Simulation summary

r2SCAN+rVV10 run on RaAtBr (No. 62) finished: calculated band gap = 3.73 eV
r2SCAN run on PdAs2O6 (No. 162) finished: net moment = 0.00 μB per atom